| formula | symmetry | case | theory | remark | energy relative to the I-4 order [meV/atom] |
|---|---|---|---|---|---|
| Ag2InSbSe4 | Fmm2 | - | DFT (PBEsol) | - | -13.66 |
| Cu2ZnGeS4 | Ama2 | - | hybrid DFT (HSE06) | doubtful: it includes the strain energy of another functional's geometry | 10.05 |
| Ag2CuInS4 | Ama2 | - | hybrid DFT (HSE06) | doubtful: it includes the strain energy of another functional's geometry | 11.12 |
| Ag2ZnAlTe4 | Aem2 | - | OFR2 | doubtful: it includes the strain energy of another functional's geometry | 9.657 |
| CuAgAl2Te4 | P1 | - | DFT-LDA | - | 50.41 |
| BeCdSnO4 | P-421m | - | PBE0 | doubtful: it includes the strain energy of another functional's geometry | 154.1 |
| CaMgPb2P4 | Ama2 | - | AM05 | doubtful: it includes the strain energy of another functional's geometry | 49.51 |
| BeZnGe2N4 | Aem2 | - | DFT (r2SCAN) | - | 51.96 |
| InGaAlTe4 | P-421m | P-4 order with 33% unlike pairs | hybrid DFT (HSE06) | doubtful: it includes the strain energy of another functional's geometry | 7.803 |
| MgAg2SnTe4 | Ama2 | - | PET-MAD-S 1.6+D3(BJ) (machine-learned potential) | - | 5.719 |
| AgAuGa2Se4 | Ama2 | - | optPBE-vdW | doubtful: it includes the strain energy of another functional's geometry | 53.22 |
| KLaZrSnO6 | P-42c | - | DFT (r2SCAN) | - | 8.274 |